{"formula": "Cs₂PbNp₃S₈", "sg": "#160", "xc": "r²SCAN+rVV10", "average net Bader charge per Cs atom [e]": 0.83, "average net Bader charge per Pb atom [e]": 0.97, "average net Bader charge per Np atom [e]": 2.05, "average net Bader charge per S atom [e]": -1.10}
{"formula": "Y₃BiRu₄O₁₄", "sg": "#166", "xc": "r²SCAN", "average net Bader charge per Y atom [e]": 2.27, "average net Bader charge per Bi atom [e]": 2.01, "average net Bader charge per Ru atom [e]": 1.89, "average net Bader charge per O atom [e]": -1.17}